First-principles data

Q: What does DFT-LDA give for SnSiO<sub>4</sub> (C2) (+2% biaxial strain in the (010) plane)?
A: The cell length a is 5.266 angstrom, the b-axis lattice constant is 9.126 angstrom, the lattice parameter c is 8.870 angstrom, the density is 3.285 g/cm3, the average nearest-neighbor distance ⟨d<sub>NN</sub>⟩ is 1.690 angstrom and the minimum distance from Sn to its nearest neighbors is 1.903 angstrom.